Sc2TaPt3 (space group Immm)
functional: r2SCAN+SOC
DOS within ~0.2 eV of EF: 0.493 states/eV per atom

AgCuO2 (space group Pmna)
functional: LDA
DOS within ~0.2 eV of EF: 0.504 states/eV per atom